diamond cubic Si (space group Fd-3m), Pt on Si's site next to interstitial H, charge 0, spin 1/2, about Cs symmetry, nucleus: Pt with 1 H at 1.62 Å and 4 Si at 2.37 to 2.38 Å, part of the defect and with the most spin by PBEsol on HSE06 geometries (remark: transition-metal guests' couplings missed their lab check; much of the isotropic part may be the PAW potential's error; the orbital term is left out, and may be large) => A_iso(¹⁹⁵Pt) -88.5 MHz